crystal	system	theory	remark	largest free energy barrier at 25 °C measured from the reactants or any preceding minimum [kJ mol⁻¹]
Zn–O scission by HF2⁻(aq) in a cluster model of In, Ga, Zn or Sn oxide such as IGZO or ITO (Zn(OH)(H2O)2–OZn(OH)(H2O)2)	pathway other than the lowest located, new ligand first coordinates at the metal center, 3 additional waters treated explicitly, 1 molar etchant	ωB97M-V/C-PCM//B3LYP-D4	this method missed its lab check; the metal has fewer neighbors than in many solids, so may react far more easily than its film; the metal may hold too few waters; ωB97M-V's barriers on metals are below measured ones; forms with a further bridge, which can be much lower, were left out	37.0